Simulation summary

Zn substituting for Ni in B2 NiMn (space group Pm-3m) (1 in 16) was studied in MACE-MPA-0 (machine-learned potential), where its energy of substitution equals 0.30 eV.